First-principles data

formula & space group & case & theory & remark & result \\
\hline
BaPt$_4$In$_6$ & I-42m, no. 121 & (001) face, 5.0 Å film & DFT (r2SCAN) & - & density of states within about 0.2 eV of the Fermi energy 0.603 states/eV per atom \\
AuAl & P4/nmm, no. 129 & (001) face, 10.5 Å film & DFT-PBEsol & doubtful & density of states within about 0.2 eV of the Fermi energy 0.273 states/eV per atom \\
ordered MnP$_{0.5}$As$_{0.5}$ & Pmn2$_1$, no. 31 & (100) face, 9.7 Å film & DFT (r2SCAN) & - & density of states within about 0.2 eV of the Fermi energy 0.514 states/eV per atom; spin polarisation of the electronic states near the Fermi level -20.81 %; highest spin moment of any atom 3.296 Bohr magnetons \\
calcium metal & - & (0001)-oriented film, about 13 Å thick, with La for the outermost Ca & DFT (r2SCAN) & - & density of states within about 0.2 eV of the Fermi energy 2.222 states/eV per atom \\
MgY$_2$S$_3$ & P-3m1, no. 164 & (10-10) face, 9.8 Å film & MS0 & doubtful & density of states within about 0.2 eV of the Fermi energy 0.409 states/eV per atom \\
BaYIn$_2$ & P4/mmm, no. 123 & (110) face, 8.3 Å film & GAM & - & density of states within about 0.2 eV of the Fermi energy 0.854 states/eV per atom \\
LaRhSn3 & I4mm & - & DFT (r2SCAN) & - & density of states within about 0.2 eV of the Fermi energy 0.342 states/eV per atom \\
MgZr$_2$Sn & I4/mmm, no. 139 & (100) face, 6.5 Å film & DFT (r2SCAN) & - & density of states within about 0.2 eV of the Fermi energy 0.834 states/eV per atom \\
Au$_2$Cu$_3$Al$_2$ & C2/m, no. 12 & (001) face, 12.6 Å film & DFT (r2SCAN) & - & density of states within about 0.2 eV of the Fermi energy 0.360 states/eV per atom \\
ordered Zr$_{0.5}$Ti$_{0.5}$N & I4$_1$/amd, no. 141 & (001) face, 8.8 Å film & SCAN+rVV10 & - & density of states within about 0.2 eV of the Fermi energy 0.504 states/eV per atom \\
HfNbAu & P4/nmm, no. 129 & (100) face, 6.8 Å film & DFT (r2SCAN) & - & density of states within about 0.2 eV of the Fermi energy 0.974 states/eV per atom \\
AuInSb & F-43m, no. 216 & - & DFT (r2SCAN) & - & density of states within about 0.2 eV of the Fermi energy 0.533 states/eV per atom; Fermi velocity averaged over the Fermi surface 8.262 10⁵ m/s \\
ordered Ta$_{0.6}$Nb$_{0.4}$C & Immm, no. 71 & (010) face, 6.7 Å film & DFT-PBEsol & doubtful & density of states within about 0.2 eV of the Fermi energy 0.317 states/eV per atom \\
HfZr$_3$CN$_3$ & P4mm, no. 99 & (110) face, 11.4 Å film & DFT (r2SCAN) & doubtful & density of states within about 0.2 eV of the Fermi energy 0.342 states/eV per atom \\
AuIn$_8$ & I4/mmm, no. 139 & (110) face, 13.9 Å film & DFT (r2SCAN) & - & density of states within about 0.2 eV of the Fermi energy 0.407 states/eV per atom \\
Ca$_3$Pd$_4$Bi$_2$ & C2/m, no. 12 & (001) face, 8.9 Å film & hybrid DFT (HSE06) & - & density of states within about 0.2 eV of the Fermi energy 0.229 states/eV per atom \\
Ti3Cu2 & I4/mmm & - & DFT-PBEsol & - & density of states within about 0.2 eV of the Fermi energy 1.077 states/eV per atom; Hill shear modulus 57.39 GPa; Young's modulus (Voigt–Reuss–Hill average) 151.1 GPa; elastic modulus C$_{11}$ 185.7 GPa; elastic modulus C$_{12}$ 108.8 GPa; elastic modulus C$_{13}$ 117.1 GPa \\
Ta2MoCo9 & P-3m1 & (0001) surface, 6.2 Å film & DFT (r2SCAN) & - & density of states within about 0.2 eV of the Fermi energy 0.773 states/eV per atom; spin polarisation of the electronic states near the Fermi level -37.53 %; highest spin moment of any atom 1.376 Bohr magnetons \\
Rh$_3$Ni & Pmmm, no. 47 & - & v2-sregTM & - & density of states within about 0.2 eV of the Fermi energy 1.514 states/eV per atom; Fermi velocity averaged over the Fermi surface 2.865 10⁵ m/s \\
Ti$_3$RuPd$_4$ & P4/mmm, no. 123 & (110) face, 4.5 Å film & DFT (r2SCAN) & - & density of states within about 0.2 eV of the Fermi energy 0.741 states/eV per atom \\
CaPt$_3$P & I4mm, no. 107 & - & DFT-PBEsol & - & density of states within about 0.2 eV of the Fermi energy 0.557 states/eV per atom; Hill shear modulus 58.50 GPa; Young's modulus (Voigt–Reuss–Hill average) 157.0 GPa; elastic modulus C$_{11}$ 212.2 GPa; elastic modulus C$_{12}$ 131.8 GPa; elastic modulus C$_{13}$ 132.6 GPa \\
Fe$_2$Pd$_6$Ag & C2/m, no. 12 & - & DFT (LDA) & - & density of states within about 0.2 eV of the Fermi energy 0.699 states/eV per atom; spin polarisation of the electronic states near the Fermi level -54.89 %; highest spin moment of any atom 3.076 Bohr magnetons \\
YTi$_2$Co$_2$ & I4/mmm, no. 139 & (100) face, 8.2 Å film & HISS & - & density of states within about 0.2 eV of the Fermi energy 0.645 states/eV per atom \\
HfTa$_2$Ge$_2$ & P4/mbm, no. 127 & (100) face, 10.4 Å film & hybrid DFT (HSE06) & - & density of states within about 0.2 eV of the Fermi energy 0.527 states/eV per atom \\